{"compound": "Ag2Ir2O7", "space_group": "Fd-3m", "method": "DFT-r2SCAN", "formation energy per atom [eV/atom]": -0.60}
{"compound": "Ba3Ti3O6(BO3)2", "space_group": "P-62m", "method": "DFT-r2SCAN", "formation energy per atom [eV/atom]": -3.21}
{"compound": "Cu5NiMn6O16", "space_group": "C2221", "method": "r2SCAN+U", "formation energy per atom [eV/atom]": -1.51}
{"compound": "Zn4Ti3Ge3O16", "space_group": "P1", "method": "DFT-r2SCAN", "formation energy per atom [eV/atom]": -2.24}
{"compound": "BaCdTe2", "space_group": "Pnma", "method": "DFT-r2SCAN", "formation energy per atom [eV/atom]": -1.30}
{"compound": "triiron silicide (Fe3Si)", "space_group": "Pm-3n", "method": "DFT-r2SCAN", "formation energy per atom [eV/atom]": -0.22, "measured": "Fe3Si (Fm-3m): formation enthalpy -93.8 kJ/mol (298 K)"}
{"compound": "CsMg3PTe2", "space_group": "P42/mmc", "method": "DFT-r2SCAN", "formation energy per atom [eV/atom]": -0.97}
{"compound": "NaZn5V5O17(SO4)", "space_group": "P1", "method": "r2SCANh", "formation energy per atom [eV/atom]": -2.15}